First-principles data

crystal, symmetry, case, theory, remark, result
bismuth triazide (Bi(N3)3), P-1, -, HSE06+D3, -, calculated minimum direct energy gap 3.35 eV; calculated band gap with SOC 2.75 eV; crystallographic density D_x 3.98 g cm⁻³; decomposition energy (negative if stable) 682 meV atom⁻¹
(20-1) Nd2Nb3Si4 surface, P21/c, -, DFT-r2SCAN, -, E_surf 1.8 J m⁻²
La7MgInAl7O24, P1, -, DFT-r2SCAN, -, shear modulus μ 96 GPa; Young's modulus E 245 GPa
InSn2I5, I4/mcm, -, r2SCAN+rVV10, -, average volume per atom 37 Å³/atom
SnNbO4, C2/c, (110) surface, DFT-r2SCAN, perhaps lowered by a distortion, E_surf 0.6 J m⁻²
BaPd5Si2, Immm, -, DFT-r2SCAN, -, average volume per atom 18 Å³/atom
Li4Ni3Ti3O7(TeO6)(TeO3), Cm, -, r2SCAN+U, -, shear modulus μ 64 GPa; Young's modulus E 162 GPa
(210) Hf3Si2 surface, P4/mbm, -, DFT-r2SCAN, -, E_surf 2.4 J m⁻²
Ni3PtSi4, P21/m, "(210) surface, no spin", DFT-r2SCAN, -, E_surf 1.7 J m⁻²
CsMgScTe3, Cmcm, -, "the study of doping limits (r2SCAN+rVV10, against HSE06's band edges)", -, p-type Fermi level limit above E_v -0.04 eV; depth of the n-type pinning level below the bottom of the conduction band 0.02 eV; larger of the n-type and p-type doping limits 0.02 eV
Al8Hf24N15, P3m1, no spin, DFT-r2SCAN, -, crystallographic density D_x 11.42 g cm⁻³; atomisation energy per atom 6.75 eV per atom; DOS(E_F) 0.268 per eV per atom
ordered Mg0.2Zn0.8O, Cmc21, -, DFT-r2SCAN, -, average volume per atom 12 Å³/atom
AgHg2BSe4, I-4, -, r2SCAN+rVV10, -, crystallographic density D_x 7.30 g cm⁻³; decomposition energy (negative if stable) 49 meV atom⁻¹; atomisation energy per atom 2.87 eV per atom
(100) Cs2HgTe surface, Fm-3m, -, r2SCAN+rVV10, -, E_surf 0.4 J m⁻²
indium disilicate (In2Si2O7), C2/m, -, G₀W₀@r2SCAN, -, calculated E_g^QP (G₀W₀) 5.75 eV
(001) Lu2IrIn surface, P4/mmm, -, DFT-r2SCAN, -, E_surf 1.2 J m⁻²
CdP2, Pna21, -, "the study of doping limits (r2SCAN, against HSE06's band edges)", -, depth of the n-type pinning level below the bottom of the conduction band -0.05 eV; p-type Fermi level limit above E_v -0.34 eV
(101) SrPd2Sb surface, Pnma, -, DFT-r2SCAN, -, ΔE_H* (r2SCAN) -0.84 eV; energy of adsorption of CO (r²SCAN meta-GGA) -1.858 eV; difference in adsorption energy (H minus CO) at the r2SCAN level 1.02 eV
Mn4FeGa, Cm, -, DFT-r2SCAN, -, incompressibility 88 GPa
Sm2MgSe4, Fd-3m, -, DFT-HSE06, 4f levels left out, calculated band-gap energy 1.9 eV
BaBS3, P1, neutral B vacancy, DFT-r2SCAN, -, total magnetic moment difference (cell with one vacancy minus perfect cell) 1 μB
zircon-type YAsO4, I41/amd, -, "r2SCAN, of the electrons alone, at long wavelengths", -, birefringence magnitude 0.116; refractive index 1.828
Sr23GeNb4O32, Cm, -, DFT-HSE06, -, calculated band-gap energy 1.5 eV
ilmenite-type calcium tin oxide, -, -, DFT-r2SCAN, no self-trapped carrier was found, electron self-trapping energy 0.00 eV
alpha-NbO2, I41/a, "ion: O, by: vacancy, charge: 0, directions: 3", "r2SCAN (on a learned potential's structures, which DFT didn't relax again where its forces were small, with any size correction from that potential's own relaxations)", -, "E_m (O vacancy, 3D pathway, neutral cell) 1.35 eV"
NiZnSb, F-43m, interstitial Se, DFT-r2SCAN, with one Ni atom pushed out of its site, excess volume of the cell with one added Se atom over the pristine cell 35.3 Å³
(001) NbNi2Ir surface, Cmcm, -, DFT-r2SCAN, "on (001), next to Ir, Nb and Ni", r2SCAN dissociative adsorption energy of H2 (adjacent fragments) -1.33 eV
LuAl3SiC4, P3m1, -, DFT-HSE06, -, calculated minimum direct energy gap 2.41 eV; calculated band gap with SOC 1.34 eV; crystallographic density D_x 5.24 g cm⁻³; decomposition energy (negative if stable) 77 meV atom⁻¹
BiGaO3, Pcca, -, r2SCAN+rVV10, -, incompressibility 99 GPa
K2MgNiF6, P4/mmm, -, r2SCAN+U, -, ΔH_f -3.1 eV per atom
Y2CuGe3, Fmmm, dilute Fe solute, DFT-PBEsol, -, solution energy of Fe on the Cu site 0.23 eV; heat of solution of iron on the copper sublattice at the solubility limit 0.56 eV; volume change per Fe atom substituting for Cu 1.1 Å³
ordered Cd0.75Zn0.25S, P-43m, -, DFT-HSE06, -, calculated band-gap energy 2.3 eV